First-principles data

## wurtzite AlN doped with O (6.25% of anion sites), charge-compensated by cation vacancies (2.08% of cation sites), (0001) film at +3% biaxial strain, Al47N45O3 cell, uniform polarization reversal through the layered hexagonal structure
r²SCAN results
remark: the same calculation in r2SCAN+rVV10 missed its lab check; real films switch at far lower fields
intrinsic coercive field from the path's steepest slope (forward): 24.4 MV/cm
intrinsic coercive field from the path's steepest slope (backward): 24.2 MV/cm

## the fifth transition state in the aqueous cleavage of the Zr-O bond of Zr(OH)2F-OZr(OH)3 (a cluster model of ZrO2) by H2O2 (keeping its O-O bond), 3 further explicit waters, etchant at 1 mol/L, a path on which the metal first binds the new group; at this point: Zr-O breaks
B3LYP-D4/C-PCM results
Zr-O distance (bond to the leaving group): 3.253 Å
magnitude of the imaginary frequency: 74 cm-1

## α-cristobalite SiO2(101) with 4.9 single silanols per nm², reaction O-H* + ReF6 → O-ReF5* + HF (first ligand exchange), 1.63 nm² cell
transition-state theory on HSE06-D3(BJ)//r2SCAN+rVV10 results
remark: r2SCAN+rVV10 missed its lab check on barriers
log10 of the rate constant of crossing the barrier in s⁻¹ (from the adsorbed state, 300 °C): 5.6
log10 of the rate constant of crossing the barrier in s⁻¹ (from the adsorbed state, 400 °C): 6.3

## GaN (gallium nitride) (P6₃mc), Ga primary knock-on atom (PKA), wurtzite, knock-on atom bonded to 4 N, 192-atom cell, 0 K, recoil along [-0.7 1 -0.3 0.12] (50° from a bond direction), path passing 0.8 Å from the Ga atom 3.1 Å ahead, one 35.7 eV trajectory
r2SCAN molecular dynamics results
kinetic energy of the struck atom (at 5.66 fs): 33.44 eV
kinetic energy of the struck atom (at 7.95 fs): 31.73 eV
kinetic energy of the struck atom (at 11.46 fs): 28.99 eV
kinetic energy of the struck atom (at 17.65 fs): 22.25 eV
kinetic energy of the struck atom (at 26.18 fs): 11.78 eV
kinetic energy of the struck atom (at 38.89 fs): 7.35 eV

## splitting of SiH₄* into SiH₃* and H* on Si-terminated RhSi(011) in the MnP structure type, indexed with b < a < c, precovered by 15.2 Si per square nanometre, surface cell area 1.58 nm²
r2SCAN+rVV10//rev-vdW-DF2 results
remark: the same calculation in rev-vdW-DF2 missed its lab check on clean surfaces' barriers
activation barrier from the adsorbed reactant: 0.60 eV
reverse activation barrier from the separately adsorbed products: 1.71 eV
energy of the transition state relative to the gas-phase reactant: 0.33 eV

## m-ZrO₂(-111) (bare, then O exchanged for 2 F, 0.8/nm²), recoil ejection of F from the surface, F knocked outward at 0° to the surface normal, starting 0.18 Å below the highest atom, 2 F-Zr bonds to the substrate, 1.33 nm² supercell at 0 K
r2SCAN+rVV10 on r2SCAN geometries results
remark: not checked against measurements
frozen-atom removal energy (to take neutral F far away with every atom frozen): 7.28 eV

## CoH(PF₃)₄* decomposition to Co(PF₃)₄* + H* over Co/Si-terminated CoSi(100) with 14.1 atoms/nm² of predeposited silicon, surface cell area 1.56 nm²
optB88-vdW//rev-vdW-DF2 results
remark: the same calculation in rev-vdW-DF2 missed its lab check on clean surfaces' barriers; the surface itself rearranges; the clean surface's value is doubtful
energy of the transition state less that on the clean surface, both relative to the gas: -0.01 eV

## gaseous Ni(CH2CHCH2)(CH3CH2O)
PW6B95-D3(BJ)//ωB97X-D3(BJ) results
energy of the triplet relative to the singlet: 31.5 kJ/mol

## Hf-doped Σ9 (221)[1-10] symmetric tilt grain boundary of fcc Cu, Cu substitutional site, 1.6 Å off the boundary plane, 1 solute/0.77 nm²
r²SCAN results
remark: this method missed its lab check
segregation energy from a substitutional site in bulk Cu (negative if bound): -0.30 eV

## chd adsorbed on Ir(111) precovered with 1.9 (EtCp) per nm², 1.61 nm² cell, chd: 1,3-cyclohexadiene
rev-vdW-DF2 results
net Bader charge on the adsorbate: -0.26 e
work function change on adsorption: -0.12 eV
highest harmonic wavenumber of the adsorbate: 3027 cm-1

## bare MgO(100), recoil ejection of Mg from the surface, kick 50° from the outward normal at a random open azimuth to the Mg atom, which has 5 Mg-O bonds to the surface and lies 0.04 Å below the highest atom, 1.41 nm² cell at 0 K
r²SCAN results
remark: not checked against measurements
frozen-atom removal energy (to take neutral Mg far away with every atom frozen): 11.17 eV

## initially bare rutile SnO2(110), after replacing 4.7 O per nm² by S, 1.29 nm² surface cell
RPBE//r2SCAN+rVV10 results
remark: sensitive to the slab's thickness
shift of the vacuum level from the unmodified surface (against the potential deep in the slab): -0.39 eV

## α-Ga2O3 (R-3c), interstitial Pt
r2SCAN with HSE06 band edges results
remark: a lower state may be missing; an unsure finite-size correction; a charge may not be stable; the guest may have taken a host atom's site; such peaks were too low in GaN
emission peak if radiative (hole capture at charge +3): 0.90 eV

## short-circuited Ir(111)/wurtzite Al₀.₈₆Sc₀.₁₄N(0001)/Ir(111) capacitor, MFM stack with abrupt interfaces, single-domain FE of 8 cation layers, lower-fraction cation in ordered zigzag chains, FCC iridium strained to the FE lattice
HSE06 band edges on the r2SCAN+rVV10 line-up results
remark: this method missed its lab check
electron barrier (interface that the polarization points away from): 2.56 eV
electron barrier (interface that the polarization points toward): 2.86 eV
hole barrier (interface that the polarization points away from): 2.29 eV
hole barrier (interface that the polarization points toward): 2.00 eV

## IrCl(CO)₃* ⟶ IrCl(CO)₂* + CO* on Al/Ir-terminated IrAl(110) with an Cl areal density of 5.9 atoms per nm², surface cell area 1.02 nm²
harmonic transition-state theory on RPBE//rev-vdW-DF2 results
remark: the layer rearranges into a higher form than its reference, and a lower one may exist; an adsorbed state may be short-lived; the surface itself rearranges; may be too fast, as any rise to the separated fragments isn't counted; further bonds break past the saddle; the reactant is unbound in this method, so this means little
log10 of the forward rate constant in s⁻¹ (200 °C): 8.7
log10 of the forward rate constant in s⁻¹ (300 °C): 9.4
log10 of the forward rate constant in s⁻¹ (400 °C): 9.9

## monoclinic arsenic telluride, Nb_As, Wyckoff position 4i, 6-fold coordinated by Te, average bond length 2.87 Å
r2SCAN+rVV10 with HSE06 band edges results
remark: a charge may not be stable; a further charge may be stable; this method missed its lab check
lowest stable charge: -2 e

## amorphous In-Zn oxide (In:Zn = 1:2), O atom (bonded to 1 In and 3 Zn; 3.68 Å from the defect) at interstitial H (charge -1; as a hydroxyl; nearest metals Zn at 2.2 Å, Zn at 2.4 Å, Zn at 2.5 Å, In at 2.7 Å and In at 2.7 Å)
LAK on r2SCAN geometries results
remark: such values missed their lab check; a learned potential made the glass; metals trap two of the electrons, and in HSE06 such forms are almost never as stable as charge +1; includes a lasting rearrangement of the glass
quadrupole coupling C_Q of ¹⁷O: -3.35 MHz

## rhombohedral yttrium oxyfluoride (R-3m), Er_Y
DD-RSH-CAM results
distance from the Er atom to its nearest neighbour, O (charge 0): 2.27 Å
displacement of the Er atom from the lattice site (charge 0): 0.00 Å
distance from the Er atom to its nearest neighbour, O (charge -1): 2.27 Å
displacement of the Er atom from the lattice site (charge -1): 0.06 Å
distance from the Er atom to its nearest neighbour, O (charge -2): 2.26 Å
displacement of the Er atom from the lattice site (charge -2): 0.13 Å

## GeO₂ in the amorphous state, reaction Ge-O + NH3 → Ge-NH2 + H-O of one molecule with one Ge-O bond, at the transition state for a single 1.76 Å bond picked because its product lies low, with 4 O on the attacked Ge and 2 Ge on the leaving O at 142° to the bond
r2SCAN+rVV10 results
remark: a learned potential made the glass
imaginary wavenumber with the rest of the glass held still: 87 cm-1
distance from the attacked Ge to the leaving O: 2.47 Å
distance from the attacked Ge to the molecule's N: 1.92 Å
distance from the molecule's N to the transferred H: 1.08 Å
distance from the leaving O to the transferred H: 1.53 Å

## reaction Ru(CH2CHCH2)2(cod)* → Ru(CH2CHCH2)(cod)* + CH2CHCH2* on Ru(0001) precovered with 7.5 CO per nm², 1.59 nm² cell, cod: 1,5-cyclooctadiene
r2SCAN+rVV10//rev-vdW-DF2 results
remark: the same calculation in rev-vdW-DF2 missed its lab check on clean surfaces' barriers; the barrier may be too high, as the path starts above the reactants' lowest state; the saddle has no imaginary mode on a rigid slab; a lower path may have been missed; any barrier to entering the layer is left out; the saddle is mainly another motion than the bond's breaking
energy of the transition state relative to the gas-phase reactant: -1.36 eV

## a-Al₂O₃ on a-InGaZn₄O₇, Ga atom (bonded to 4 O at 1.82 to 1.86 Å; 2.9 Å from the defect's centre; 0.5 Å into the amorphous InGaZn4O7 from the interface) at interstitial O (charge 0; 0.3 Å into the amorphous Al2O3 from the interface) in a stack
PBEsol ΔSCF on HSE06 geometries results
remark: atoms' shifts narrowly missed their lab check; one small model of the interface
core-level Ga 2p binding-energy shift (relative to the mean line inside the amorphous InGaZn4O7 without the defect): 0.38 eV
initial-state part of the Ga 2p shift (relative to the mean line inside the amorphous InGaZn4O7 without the defect): 0.21 eV
final-state (screening) part of the Ga 2p shift (relative to the mean line inside the amorphous InGaZn4O7 without the defect): 0.17 eV

## otherwise clean Si0.5Ge0.5(001)-2×1, strained to the lattice of Si (−2.0%), reaction SiCl2* → SiCl* + Cl* (decomposition of an adsorbed fragment; the group's Cl moves to a surface Si atom that is two bonds from its site) bridging the two atoms of one dimer (Si and Si), 2.36 nm² cell
HSE06-D3(BJ)//r2SCAN+rVV10 results
remark: not checked against measurements; one random arrangement of the alloy
reaction energy: 0.11 eV
reaction energy (to the product, at the best site found): 0.04 eV

## fivefold-coordinated site on FeF₃(01-12), reaction Fe(acac)2* + F* + Hacac(g) → Fe(acac)3* + HF(g) at a top Fe atom (originally bonded to 5 F), 1.33 nm² surface cell
HSE06-D3(BJ)//r2SCAN+rVV10 results
remark: not checked against measurements; a state may be metastable; crowded by its periodic images
reaction energy of the ligand's uptake: 1.37 eV

## reaction Rh(EtCp)(chd)* → Rh(cyclo[CH2CHCHCHCHCH])(EtCp)* + H* on Rh(100), chd: 1,3-cyclohexadiene
RPBE//rev-vdW-DF2 results
remark: a lower path, on which other bonds change too, may exist; the reactant is unbound in this method, so this means little
activation barrier from the adsorbed reactant: 0.85 eV

## gaseous RhH(SiH3)2(PF3)3
ωB97X-D3(BJ) results
dipole moment: 1.40 D

## monoclinic HfO2 (P21/c), Ni on Hf's site, charge -2, 2 unpaired electrons, no free-carrier scattering, 1e20 defects/cm³, averaged over directions
HSE06 (partly with r2SCAN force constants) + T-matrix and Boltzmann transport results
remark: the same calculation in r2SCAN missed its lab check on dopants that give free carriers; the defect's scattering is probably a little low; leaves out scattering by the defect's spin or reorientation; the host's anharmonic force constants fit less well than usual
lattice thermal conductivity at 300 K (with only the defect's force-constant change): 10.2 W/(m K)

## non-crystalline In-Zn oxide of metal composition In:Zn = 1:1, Zn atom (bonded to 3 O; to 4 O without the defect; 1.67 Å from the defect) at an O vacancy (charge 0; the missing O was bonded to 1 In and 2 Zn; nearest metals Zn at 1.4 Å, Zn at 1.7 Å, In at 1.9 Å, Zn at 3.4 Å and Zn at 3.5 Å)
LAK on r2SCAN geometries results
remark: such values missed their lab check; a learned potential made the glass
quadrupole coupling C_Q of ⁶⁷Zn: -7.0 MHz

## H₃O⁺-assisted Si–O scission of Si(NH₂)₂(OH)-OSiH₃ (SiON cluster model) by H₃PO₄ in water, associative route in 1 M pre-associated etchant with 3 extra explicit solvent waters
PBE0-D3(BJ)/SMD//B3LYP-D4 results
remark: this method missed its lab check
Gibbs energy of the reactant complex relative to the separated reactants (25 °C): -26.8 kJ/mol
Gibbs energy of the first transition state relative to the separated reactants (Si-O forms and H transfer, 25 °C): -11.6 kJ/mol
Gibbs energy of the first intermediate relative to the separated reactants (adduct, 25 °C): -40.7 kJ/mol
Gibbs energy of the second transition state relative to the separated reactants (H transfer, 25 °C): -20.7 kJ/mol
Gibbs energy of the second intermediate relative to the separated reactants (adduct, 25 °C): -26.3 kJ/mol
Gibbs energy of the third transition state relative to the separated reactants (H transfer, 25 °C): -18.0 kJ/mol

## tetragonal P4mm PbZr₀.₅Ti₀.₅O₃(001) slab between two Ni-terminated NiAl(001) contacts held at the same potential, 17 cation planes thick, ending in (Zr,Ti)O2, ordered alloy, CsCl-type NiAl strained to fit the film, abrupt single-domain model
r2SCAN+rVV10 results
remark: the same calculation in HSE06 missed its lab check; carriers spilled into the film in r2SCAN+rVV10, so barriers and fields reflect a pinned band edge, not the interface
electron barrier (interface that the polarization points away from): 1.30 eV
electron barrier (interface that the polarization points toward): -0.11 eV
hole barrier (interface that the polarization points away from): 1.53 eV
hole barrier (interface that the polarization points toward): 2.93 eV

## Hf₀.₅Zr₀.₅O₂ (tetragonal, P42/nmc) with 1.56% of the anions replaced by Se, no applied stress, one SQS realization with cell contents Hf₁₆Zr₁₆O₆₃Se
r2SCAN+rVV10 results
remark: the tetragonal cell is distorted, and is tetragonal only on average
mean Bader charge of Hf: 2.72 e
mean Bader charge of Zr: 2.69 e
mean Bader charge of O: -1.36 e
mean Bader charge of Se: -1.07 e

## Zr(CH3C(CH2)CH3)Br3 adsorbed on Al-terminated D023-ZrAl3(110)
rev-vdW-DF2 results
shortest bond from adsorbate Zr to surface Al: 2.88 Å
shortest bond from adsorbate Zr to surface Zr: 3.01 Å
shortest bond from adsorbate Br to surface Al: 2.57 Å
shortest bond from adsorbate C to surface Al: 2.09 Å
longest Zr-Br bond length within the adsorbate: 2.72 Å
Zr-C bond length within the adsorbate: 2.57 Å

## zinc-blende GaP (F-43m), N on P's site next to Si on Ga's site, charge -1, Cs symmetry, local vibrational mode: the 6th highest of 8, mostly of atoms other than the defect's Si and N, in a phonon gap
r²SCAN results
remark: its lab check passed, but had no case like this
harmonic wavenumber: 313 cm-1